r2SCAN gives layered hexagonal GaN (layers constrained to be planar) doped with 6.25% Zn on the cation sublattice and charge-compensated by 2.08% vacancies on the N sublattice (zero stress, one Ga45Zn3N47 special quasirandom structure (SQS)) (remark: not checked against measurements) an a-axis length of 3.323 Å and a c-axis lattice constant of 4.702 Å.